r2SCAN+D4 gives TeSe3O in #1 a G of 10 GPa and a Young's modulus of 24 GPa.
DFT-r2SCAN gives CoSi4 in R-3m a G of 33.9 GPa and a Young's modulus of 93.5 GPa.
DFT-r2SCAN predicts that Mn2FeGe3 in #65 has a G of 84 GPa and a Young's modulus of 206 GPa.
r2SCAN+rVV10 gives Be18Hf18TiTe18 in Pmm2 a G of 30 GPa and a Young's modulus of 76 GPa.